Calculated properties

Formula, Symmetry, Method, Electronic permittivity by r2SCAN, experimental value
Ba2MgCl6, Fm-3m, r2SCAN, 3.23, -
Ca2Zn2P2Te, R-3m, r2SCAN, 8.56, -
KAsSeS, Cm, r2SCAN, 7.21, -
BiThOF5, P21/m, r2SCAN, 2.94, -
CsLiHg2Br6, C2/m, r2SCAN, 4.06, -
ordered Mg0.5Zn0.5Te, I-42d, r2SCAN, 6.21, -
Na2PdC2, P-3m1, r2SCAN, 6.58, -
BN, Imm2, r2SCAN, 2.48, "BN (cubic): electronic permittivity = 4.5 (polycrystal, 298 K, hot-pressed compact of crystallites, infrared reflectivity oscillator analysis)"